First-principles data

The reaction Ga(C2H5)3(g) → Ga(C2H5)2* + C2H5* (dissociative adsorption) at two bonded surface atoms (bare Si and bare Si) on Si(110) surface with its remaining dangling bonds terminated by H (1.25 nm² surface cell) was studied in rev-vdW-DF2//r²SCAN+rVV10 (remark: not checked against measurements), where its E_ads of the unreacted molecule (negative = bound) equals -1.01 eV and its ΔE_rxn from the separated reactants to the product equals -2.90 eV.
The reaction Zr-O + NH3 → Zr-NH2 + H-O of one molecule with one Zr-O bond in amorphous ZrO2 (at one 2.03 Å bond picked for a low transition state, with the attacked Zr bonded to 7 O, and the leaving O to 3 Zr at angles of 106° and 110° to the bond) was studied in r²SCAN on r²SCAN+rVV10 geometries (remark: the same calculation in r2SCAN+rVV10 missed its lab check on reaction energies; a learned potential made the glass; other bonds change too; the search is unsure in glasses with a metal; the attacked bond doesn't fully break), where its energy of the product minus that of the free molecule plus the empty glass equals 0.28 eV.
Within r²SCAN+rVV10 on rescaled r²SCAN geometries, interstitial C in Cu (space group Fm-3m) (under 1 bar each of CH4 and H2, if no compound forms) (remark: the same calculation in r2SCAN missed its lab check on heats of solution) is found to have a log10 of the carbon solubility (atoms per host atom) at 100 °C of -41.8, a log10 of the carbon solubility (atoms per host atom) at 400 °C of -20.9 and a log10 of the carbon solubility (atoms per host atom) at 800 °C of -10.9.
Se on O's site in InGaZnO4 (space group P2/m) (Ga and Zn ordered in rows, charge +3, spin 1/2, on the O site with 1 Ga and 3 In at a mean 2.15 Å, about C1 symmetry, nucleus: O with 1 Se at 1.84 Å, 1 Ga at 1.93 Å and 1 Zn at 2.11 Å, 1.84 Å from the atom with the most spin) was studied in DD-PBE0 on HSE06 geometries (remark: this charge is never the stable one), where its isotropic hyperfine interaction with the oxygen-17 nucleus equals -2.75 MHz, its ¹⁷O dipolar hyperfine coupling T (A∥ = a_iso + 2T) equals -7.70 MHz, its ¹⁷O NQCC equals -7.38 MHz and its net unpaired spin inside the atomic Voronoi polyhedron equals 0.036 electrons.
Within rev-vdW-DF2, RuO(Me-amd)/Ru(10-15) (Me-amd: N,N'-dimethylacetamidinate) (remark: this method missed its lab check) is found to have a formation energy E_f with respect to solid ruthenium and gaseous CH4, NH3, H2O and H2 of 1.92 eV.
Within ωB97M-V//ωB97X-D3(BJ), the pre-abstraction complex for Zn(C2H5)2 + OH → Zn(C2H4)(C2H5) + H2O (gas phase) (spin doublet) (remark: not checked against measurements) is found to have an enthalpy at 298 K with respect to the infinitely separated reactants of -169.5 kJ/mol.
the reaction CO2* → CO* + O* on Al-terminated RuAl(100) precovered with 16.7 O per nm² (surface cell area 1.07 nm²) was studied in optB88-vdW//rev-vdW-DF2 (remark: the same calculation in rev-vdW-DF2 missed its lab check on clean surfaces' barriers; the layer has a lower arrangement that the search missed; the surface itself rearranges; the layer rearranges into a lower form than its reference; a reactant or product has no intact minimum), where its ETS − E(gas-phase reactant) equals -1.62 eV and its ETS(covered) − ETS(clean), both relative to the gas phase equals -0.78 eV.
Within harmonic transition-state theory on optB88-vdW//rev-vdW-DF2, the dissociation of adsorbed CH3CHCH into adsorbed CH3CCH and H on the Al/Ir-terminated IrAl(110) surface (remark: the same calculation in rev-vdW-DF2 missed its lab check on barriers) is found to have a log10 of the forward rate constant in s⁻¹ at 200 °C of 8.7, a log10 of the forward rate constant in s⁻¹ at 300 °C of 9.5, a log10 of the forward rate constant in s⁻¹ at 400 °C of 10.0 and a log10 kb (s⁻¹ per site, unit coverages) at 300 °C of 2.9.
Within PBE0-D3(BJ)//ωB97X-D3(BJ), the gas-phase ion-pair formation e⁻ + Pt(CO)2(PH3) → Pt(CO)2⁻ + PH3⁺ + e⁻ (remark: not checked against measurements) is found to have an Eth (thermochemical, 0 K) of 9.66 eV.
Within DFT-r2SCAN, a Ga atom (neighbours O at 1.78, 1.80 and 1.86 Å; nearest metal Ga at 2.97 Å; 1.76 Å from the defect) at an O vacancy (charge +1; the missing O was bonded to 1 In and 3 Ga; nearest metals Ga at 1.6 Å, Ga at 1.8 Å, Ga at 2.3 Å, In at 2.4 Å and Ga at 3.2 Å) in amorphous phase of In-Ga-Zn-O with 1:3:2 cation stoichiometry (remark: a learned potential made the glass; this form is never the stable one in HSE06) is found to have a s-orbital spin population in the atom's PAW sphere of 0.032 electrons, a p-projected spin density integrated over the atomic PAW sphere of 0.065 electrons and a d-orbital spin population in the atom's PAW sphere of 0.018 electrons.
Ga substituting for P at an undissociated screw dislocation in InP (space group F-43m) (Burgers vector 1/2⟨110⟩, line along ⟨110⟩, core structure: glide set, reconstructed with a double period, one defect per 16.7 Å of line) was studied in DFT-r2SCAN (remark: this method missed its lab check in Si), where its segregation energy to the dislocation with EF at VBM + 0.25 eV, sign chosen so that positive means attraction equals 1.69 eV and its segregation energy to the dislocation with EF at VBM + 0.93 eV, sign chosen so that positive means attraction equals 1.33 eV.
the reactant complex of the gas-phase abstraction Ru(PhEt)(chd) + CH3 → Ru(cyclo[C(CHCH3)CHCHCHCHCH])(chd) + CH4 (doublet; PhEt: ethylbenzene, chd: 1,3-cyclohexadiene) was studied in PBE0-D3(BJ)//ωB97X-D3(BJ) (remark: not checked against measurements), where its enthalpy at 298 K with respect to the infinitely separated reactants equals -2.9 kJ/mol.
Within a collision-limit estimate on r²SCAN-D4//PBE0-D3(BJ), the gas-phase reaction Si(NEtMe)4 → Si(NEtMe)3 + NEtMe (remark: not checked against measurements) is found to have an upper limit of log10 k∞ (k∞ in s⁻¹) at 200 °C of -20.0, an upper limit of log10 k∞ (k∞ in s⁻¹) at 300 °C of -12.8 and an upper limit of log10 k∞ (k∞ in s⁻¹) at 400 °C of -7.8.
Within r²SCAN+rVV10 with HSE06 band edges, interstitial arsenic (As_{i}) in γ-InSe (space group R3m) (best-case growth conditions for incorporation, μ_As = -0.14 eV with the elemental standard state as zero) (remark: a lower state may be missing; not checked against measurements) is found to have an E_form at the VBM (q = +1) of 1.72 eV, an E_form at the VBM (q = 0) of 2.03 eV, an E_form at the VBM (q = -1) of 2.84 eV and an energy of defect formation with the Fermi level at the gap centre of 2.03 eV.
Within HISS, H_i defect in amorphous In-Ga oxide, cation ratio In:Ga = 3:1 (EF at the CBM, referenced to ½H2) (remark: a learned potential made the glass; not checked against measurements; some of its traps are shallow in r2SCAN, and may ionise in a larger cell) is found to have a standard deviation of the defect formation energy across sites (q = -1) of 0.52 eV and a σ(E_form) over sites (q = -1, hydride only at q = -1) of 0.41 eV.
an antiparallel bilayer of MgCl2 on H-MoTe2 sliding from AbA BaC to AbA CbA stacking (bottom-up stacking notation, uppercase anions, strained into a commensurate 1×1 cell) was studied in r²SCAN+rVV10 (remark: not checked against measurements), where its energy barrier along the sliding pathway from the AbA BaC-stacked structure equals 13.08 meV per unit cell, its area-normalised barrier to interlayer sliding from AbA BaC stacking equals 1.191 meV/Å², its sliding barrier (out of AbA CbA stacking) equals 6.17 meV per unit cell and its maximum lateral restoring force per unit area for interlayer sliding out of AbA BaC stacking equals 262 MPa.
Within rev-vdW-DF2, adsorbed CO on the (211) surface of rhodium (surface cell area 1.07 nm²) is found to have a surface work function at 14.1 adsorbates/nm² of 7.07 eV, a mean Bader partial charge summed over each adsorbate, at 14.1 adsorbates per square nanometer of -0.17 e, a surface work function at 15.0 adsorbates/nm² of 6.84 eV and a mean Bader partial charge summed over each adsorbate, at 15.0 adsorbates per square nanometer of -0.16 e.
The reaction H* + H* → H2(g) (recombinative desorption) at two neighbouring top atoms (In-H and Ga-H) on H-covered GaN(0001) (H on three top atoms in four, 1.05 nm² cell) was studied in HSE06-D3(BJ)//r²SCAN+rVV10 (remark: not checked against measurements), where its ΔE_rxn (separated products) equals 1.67 eV, its energy change of reaction up to the adsorbed products equals 1.44 eV and its E_des of the gaseous product equals 0.24 eV.
The reaction O-H* + MoF6 → O-MoF5* + HF on a-Ta2O5 with a surface OH coverage of 4.7 per nm² (1.27 nm² supercell) was studied in optB88-vdW//r²SCAN+rVV10 (remark: not checked against measurements; one patch of a glass that a learned potential made; other bonds change too; the slab has a lower form), where its ΔE, separated reactants → adsorbed products equals -1.88 eV, its E(separated products) − E(separated reactants) equals -1.39 eV and its product desorption energy equals 0.49 eV.
Within LC-ωPBE-D3(BJ)/SMD//B3LYP-D4, H3PO4-facilitated water attack on cluster-modeled SiO2 (Si(OSiH3)2(OCH3)-OSiH3) with Si-O bond rupture in an aqueous medium (3 additional explicit water molecules, 1 M etchant, associative mechanism) (remark: this method missed its lab check; the change with temperature is unreliable) is found to have a decadic logarithm of the Eyring–Polanyi rate per bond in s⁻¹ at 80 °C with etchant at 1 mol dm⁻³ of -3.7 and a decadic logarithm of the Eyring–Polanyi rate per bond in s⁻¹ at 160 °C with etchant at 1 mol dm⁻³ of -2.8.
Si substituting for Ni at the Σ5 (310)[001] symmetric tilt grain boundary in CsCl-type NiAl (3.86 solute atoms per nm²) was studied in PBEsol + Landauer transport (remark: the same calculation in r2SCAN missed its lab check on pure metals' clean boundaries; the solute changed the boundary's structure; may not be converged), where its change in specific resistance relative to the clean grain boundary equals 0.576 fΩ m², its AR equals 1.13 fΩ m², its mean electron reflectivity equals 53.2 % and its Landauer conductance divided by cross-sectional area equals 0.4704 ×10¹⁵ S/m².
the reaction CH2C(O)CHCCH* → CH2C(O)CHCC* + H* on Sc/Si-terminated ScSi(010) (axes c < a < b) was studied in rev-vdW-DF2 (remark: not checked against measurements), where its reaction energy with each species adsorbed separately equals 0.26 eV.
Within DFT-r2SCAN, a W vacancy in a stack of orthorhombic Hf0.5Zr0.5O2 between W(001) electrodes with 6.0 more O per nm² (outermost electrode layer at interface 1, site coordinated by 2 O + 6 W, 7.5×10¹³ cm⁻²) (remark: one site in one model; includes another atom's leaving its site; includes a wider rearrangement of the stack; not checked against measurements) is found to have a formation energy at the electrode's Fermi level (against bcc W) of 1.23 eV.
an interstitial Mg atom in porous organosilicate glass (SiCOH) with two methyls per three Si atoms (charge state +1, EF at midgap, averaged over the lowest-energy site of each cell) was studied in r²SCAN+rVV10 on r²SCAN geometries (remark: not checked against measurements; the glass is a bond-switching model), where its heat of solution relative to bulk Mg equals 0.84 eV and its solution energy relative to a free magnesium atom equals -0.97 eV.